DFT results

| Formula | Symmetry | Theory | Remark | Result |
|---|---|---|---|---|
| Li2PdIn | F-43m, #216 | r2SCAN + Boltzmann transport | this method missed its lab check | carrier mean free path of the electrons at 295 K, as the ρλ product over the electron-phonon resistivity 10.9 nm; current-weighted average mean free path of electrons at 295 K 11.5 nm |
| ZrNi2Al5 | I4/mmm | r2SCAN + spin-orbit coupling + Boltzmann transport | the same calculation in r2SCAN missed its lab check | λ_a at 295 K, electron mean free path from (ρλ)_a/ρ_ph,a 12.2 nm; EMFP at 295 K, ∥ c (ρλ product / phonon-limited resistivity) 13.5 nm; electron mean free path along [100], weighted by contribution to the current, at 295 K 14.0 nm; current-weighted electron MFP along c at 295 K 14.5 nm |